Calculated properties

DFT-r2SCAN predicts that the (01-1) surface of Ag16Ga8B8Se31S (space group P1) has an E_surf of 0.29 J/m^2.